With r²SCAN, we obtain for the (110) surface of Rh5Pd (space group P4/mmm) (7.6 Å film) a surface energy γ of 2.50 J/m2.
With GGA-PBEsol, we obtain for a (100)-oriented surface of W2RuPt (space group I4/mmm, tetragonal) (3.9 Å film) a WF of 4.63 eV.
Calculations on a neutral vacant Cu site in ScNi4Cu (space group F-43m, cubic) (24-atom cell, from the pure elements) with MS2 (remark: doubtful: it includes the strain energy of another functional's geometry) yield a formation energy E_f of 1.71 eV.
With WC, we obtain for Os at the Ru position in SrRuGe3 (space group I4mm, tetragonal) (1 in 5) an average DOS within approximately ±0.4 eV of the Fermi level of 0.547 states/eV per atom.